{"compound": "Ag2MgSnS3Se", "space_group": "Cm, No. 8", "method": "evGW0@r2SCAN", "theoretical direct band gap [eV]": 1.641}
{"compound": "Cu3Sn4", "space_group": "C2/m, No. 12", "system": "strained +3.38% in shear between [100] and [010]", "method": "r²SCAN", "density of states within about 0.2 eV of the Fermi energy [states/eV per atom]": 0.343, "E_strain [meV atom⁻¹]": 2.366, "shearing stress (τ) [GPa]": 1.082}
{"compound": "Ba2SrCa", "space_group": "P4mm, No. 99", "method": "GGA-PBEsol", "remark": "doubtful", "intrinsic resistivity at 300 K [uOhm cm]": 92.0}
{"compound": "TiHf2NbC2", "space_group": "Pm, No. 6", "method": "HISS", "density of states within about 0.2 eV of the Fermi energy [states/eV per atom]": 0.406}
{"compound": "Pd2GeSb", "space_group": "Pmc21, No. 26", "method": "TPSS", "density of states within about 0.2 eV of the Fermi energy [states/eV per atom]": 0.438}
{"compound": "Mg4LaCd", "space_group": "P4/mmm, No. 123", "method": "HSE06", "density of states within about 0.2 eV of the Fermi energy [states/eV per atom]": 0.491}
{"compound": "LaCoAl6", "space_group": "P4/mmm, No. 123", "method": "GGA-PBEsol", "formation energy from the elements [eV/atom]": -0.38}
{"compound": "TiCoGe", "space_group": "P-62m, No. 189", "system": "+1.2% (0001) biaxial strain", "method": "WC", "remark": "doubtful: the average over energy may be far from the value at the Fermi level itself, and can even change the other way", "density of states within about 0.2 eV of the Fermi energy [states/eV per atom]": 0.820}
{"compound": "TaRu5Si4", "space_group": "P4/mmm, No. 123", "method": "r2SCAN+SOC", "remark": "doubtful", "density of states within about 0.2 eV of the Fermi energy [states/eV per atom]": 0.306}
{"compound": "Al2Si2AsP", "space_group": "Cm", "method": "rev-vdW-DF2", "remark": "doubtful", "CBM effective mass [m_e]": 0.36}
{"compound": "CuHg2InTe4", "space_group": "Cm", "method": "HSE06", "atomic volume [Å^3/atom]": 32.9}
{"compound": "ZrInZn2", "space_group": "I-4m2", "method": "HSE06", "density of states within about 0.2 eV of the Fermi energy [states/eV per atom]": 0.618, "average vF [10⁵ m/s]": 5.237, "shear modulus (VRH average) [GPa]": 29.26, "Hill Young's modulus EH [GPa]": 78.89, "C11 [GPa]": 129.7, "C12 [GPa]": 74.40}
{"compound": "ScZn2Al3", "space_group": "P6/mmm, No. 191", "method": "r²SCAN", "mass density [g/cm³]": 4.159, "mean nearest-neighbour distance [Å]": 2.663, "unit-cell edge length a [Å]": 5.356, "lattice constant c [Å]": 4.125, "Zn-site bond length averaged over the 6 nearest neighbours [Å]": 2.578}
{"compound": "InGaB2P4", "space_group": "Amm2, No. 38", "method": "HSE06", "lowest Γ-point phonon frequency excluding acoustic modes (imaginary reported as negative) [1/cm]": 69.76}
{"compound": "Mg3Zn3HfO8", "space_group": "C2/m, No. 12", "method": "HSE06", "atomic volume [Å^3/atom]": 10.6}
{"compound": "SrFeCoSi2", "space_group": "I-4m2, No. 119", "system": "+0.75% (001) biaxial strain", "method": "r²SCAN", "remark": "without LO-TO splitting", "highest Γ-point phonon frequency [1/cm]": 417}
{"compound": "ZrCdGa2", "space_group": "P4/mmm, No. 123", "method": "GGA-PBEsol", "lowest Γ-point phonon frequency excluding acoustic modes (imaginary reported as negative) [1/cm]": 112.7}
{"compound": "Ti2HfC", "space_group": "P63/mmc, No. 194", "method": "GGA-PBEsol", "formation energy from the elements [eV/atom]": -0.49}
{"compound": "Lu2BiSbO6", "space_group": "R3", "system": "-0.5% biaxial strain in the (0001) plane", "method": "GGA-PBEsol", "ε⊥ (normal to the (0001) plane) [%]": 0.105}
{"compound": "GaAl5N3As3", "space_group": "P3m1, No. 156", "method": "rMGGAC", "density of states within about 0.4 eV of the Fermi energy [states/eV per atom]": 0.045}
{"compound": "SrAu2Sn2", "space_group": "I4/mmm, No. 139", "method": "GGA-PBEsol", "density of states within about 0.2 eV of the Fermi energy [states/eV per atom]": 0.423, "direction-averaged ωp [eV]": 6.107, "basal-plane Drude plasma energy ħω_p [eV]": 6.648, "Drude ħω_p (c-axis component) [eV]": 4.845, "direction-averaged ρλ [10⁻¹⁶ Ω m²]": 12.30, "(ρλ)_ab [10⁻¹⁶ Ω m²]": 10.48}
{"compound": "NaSr2LaTe4", "space_group": "P2/m", "method": "PBEsol+D3", "harmonic average of the effective mass of holes over crystal directions [m_e]": 0.452}
{"compound": "CaMgS2", "space_group": "P4/mmm", "system": "+2.4% biaxial strain in the (001) plane", "method": "r²SCAN", "E_strain [meV atom⁻¹]": 10.59, "average of the two in-plane principal stresses (tension taken as positive) [GPa]": 3.311}
{"compound": "orthorhombic OsB2", "space_group": "Pmmn", "system": "at 1.5 GPa", "method": "rMS-RPBEl", "density of states within about 0.2 eV of the Fermi energy [states/eV per atom]": 0.198}